First-principles data

α-KAlH4; r2SCAN meta-GGA; formation energy: -0.3 eV/atom; vs measured: formation enthalpy = -183.7 kJ/mol (single crystal, 298 K)
HfRu2Te6 (space group Pm); r2SCAN+rVV10; formation energy: -0.5 eV/atom
Z phase (CrTaN); r2SCAN meta-GGA; formation energy: -0.8 eV/atom
VRu2B (space group P21/c), ISPIN = 1; r2SCAN meta-GGA; formation energy: -0.3 eV/atom
Cu2MnSnO4 (space group C2/m); r2SCAN+U; formation energy: -1.4 eV/atom
Co3Rh4Pt (space group P-6m2); r2SCAN meta-GGA; formation energy: 0.0 eV/atom
NiGaSbS4 (space group Pmc21); r2SCAN+rVV10; formation energy: -0.4 eV/atom
AgPdF3 (space group R-3c); r2SCAN meta-GGA; formation energy: -1.3 eV/atom